First-principles data

La4Bi2TeSe (P2/m) by r2SCAN+rVV10 → spectral width of the indefinite-permittivity range 0.00 eV, average imaginary part of the interband relative permittivity (800–2500 nm) 3.2